crystal & system & theory & remark & quadrupole coupling constant C_Q of ¹¹⁵In [MHz] \\
\hline
InGaZnO$_4$ (amorphous, low density, 4.75 g/cm³) & In atom (bonded to 5 O at 2.11 to 2.20 Å), melt-quench model no. 3, without defects & LAK on r²SCAN geometries & such values missed their lab check, which had only other elements; a learned potential made the glass & 285 \\